Calculated properties

- initially bare amorphous InGaZnO4 surface at hydrogen coverage of 6.9 atoms nm⁻², 1.16 nm² surface cell: HSE06//r²SCAN+rVV10 (remark: a rebuilt layer, which a real surface needn't reach; one patch of a glass that a learned potential made) valence band edge of the top half of the slab, referenced to the vacuum level -6.28 eV, LUMO energy of the top half of the slab with respect to the vacuum level -3.48 eV